* RbCuZnS2 (Cmme, no. 67): GGA-PBEsol ΔHf -0.77 eV atom⁻¹
* RbMgCuTe2 (I-4m2): HSE06 ΔHf -0.90 eV atom⁻¹
* NiCo2Cu2Al (Imm2, no. 44): PET-OMat-S (machine-learned potential) ΔHf 0.00 eV atom⁻¹
* RuCu3Al8 (C222, no. 21): MACE-MPA-0 (machine-learned potential) ΔHf -0.27 eV atom⁻¹
* dibarium nitride (R-3m, no. 166): rev-vdW-DF2 ΔHf -0.58 eV atom⁻¹
* NbGe2O6 (P-31m): GGA-PBEsol (remark: doubtful: a missing or small moment may come from starting with too little spin, or none) ΔHf -2.02 eV atom⁻¹
* CdCuTiSe4 (I-4): LDA ΔHf -0.46 eV atom⁻¹
* LuScSb (I4/mmm): HSE06 (remark: doubtful: it includes the strain energy of another functional's geometry) ΔHf -0.87 eV atom⁻¹
* CsLaOTe (R3m, no. 160): HSE06 ΔHf -2.00 eV atom⁻¹
* HfZrCo4 (F-43m, no. 216): GGA-PBEsol ΔHf -0.38 eV atom⁻¹
* Zr3TaSb2As2 (P-6m2, no. 187): GGA-PBEsol ΔHf -0.80 eV atom⁻¹
* Sc2FeSn4Ge2 (I4/mmm): GAM ΔHf 0.04 eV atom⁻¹
* Au2Ag2Sn (C2/c, no. 15): HSE06 ΔHf -0.07 eV atom⁻¹
* Mg3Y3RhAgZn (P-6, no. 174): HSE06 (remark: doubtful: it includes the strain energy of another functional's geometry) ΔHf -0.47 eV atom⁻¹
* CdTiBr6 (R-3, no. 148): r²SCAN ΔHf -1.30 eV atom⁻¹
* Y2TiN3 (Cmmm, no. 65): GGA-PBEsol ΔHf -1.68 eV atom⁻¹
* GaAsO3 (R3m, no. 160): r²SCAN+D3(BJ) ΔHf -1.62 eV atom⁻¹
* Ba2TiSnO6 (P4/mmm): r²SCAN+rVV10 (remark: doubtful: it includes the strain energy of another functional's geometry) ΔHf -3.07 eV atom⁻¹
* Pd6CoAl2 (Fmmm, no. 69): SevenNet-0 (machine-learned potential) (remark: doubtful: it relaxed to a cell whose proportions differ from the given one's by over 8%) ΔHf -0.54 eV atom⁻¹
* CaMgSn2Al (I-4m2, no. 119): optPBE-vdW ΔHf -0.29 eV atom⁻¹
* Cu2ZnZrSe4 (I-42m, no. 121): vdW-DF-cx ΔHf -0.54 eV atom⁻¹
* NbIrPb (F-43m, no. 216): r²SCAN ΔHf -0.29 eV atom⁻¹
* BaSrAgSb (F-43m, no. 216): AM05 ΔHf -0.75 eV atom⁻¹
* Ti2Fe2Rh2SiAl (P-4m2, no. 115): PET-OMat-S (machine-learned potential) ΔHf -0.76 eV atom⁻¹